First-principles data

At the transition-state theory on r²SCAN+rVV10 (no better than guessing on published processes) level, the initial uptake of MoCl5 after the inhibitor aniline (100 Pa; a full layer wherever it stays) on bare Mo(110) versus 4H-SiC(0001), with one OH on each top Si atom (precursor pressure at the surface 10 Pa) (remark: this method missed its lab check on sticking probabilities; first steps on ideal surfaces, not a film's selectivity; this approach missed its lab check on selectivity; uptake on hydroxylated SiC may be too high) shows a base-10 logarithm of the Mo(110)-to-hydroxylated-SiC uptake rate ratio at 250 °C of 8.4.